Calculated properties

ordered In2S2.5Te0.5 in C2/m was studied in PBEsol, where its bulk elastic modulus equals 48 GPa. Within r2SCAN+D3(BJ)-ATM, LuAlB2O6 in R-3 is found to have a calculated minimum direct band gap of 6.544 eV.